formula & symmetry & theory & magnetic moment [Bohr magnetons per atom] \\
\hline
NaSrP & P$\bar{6}$2m, no. 189 & DFT-r2SCAN & 0.00 \\
BiTa$_{2}$O$_{6}$F & Imma, no. 74 & DFT-r2SCAN & 0.00 \\
Y$_{5}$Ir$_{4}$Si$_{10}$ & P4/mbm, no. 127 & DFT-r2SCAN & 0.00 \\
ScMn2Pd9 & P4/mmm & DFT-r2SCAN & 0.00 \\
Cu$_{3}$In$_{3}$SiSe$_{8}$ & P$\bar{4}$, no. 81 & DFT-HSE06 & 0.00 \\
Re$_{3}$N & P$\bar{6}$m2, no. 187 & r2SCAN+rVV10 & 0.00 \\
CaMn$_{2}$As$_{2}$ & P$\bar{3}$m1, no. 164 & DFT-r2SCAN & 0.00 \\
Ga3O3(PO4) & R3m & r2SCAN+rVV10 & 0.00 \\
Ta$_{3}$O$_{2}$ & Aem2, no. 39 & r2SCANh & 0.00 \\
SnP$_{2}$Se$_{3}$S$_{3}$ & R3, no. 146 & r2SCAN+rVV10 & 0.00 \\
Rh$_{4}$Pd$_{5}$ & I4/mmm, no. 139 & OFR2 & 0.00 \\
BaCu2Sn2 & C2/m & r2SCAN+rVV10 & 0.00 \\
Sc$_{2}$BiSe & R$\bar{3}$m, no. 166 & vdW-DF-cx & 0.00 \\
Sc5SbTe5 & C2/m & r2SCAN+rVV10 & 0.00 \\
α-V2O5 & Pmmn & r2SCAN+U & 0.00 \\
M'-type LuTaO$_{4}$ & - & HSEsol & 0.00 \\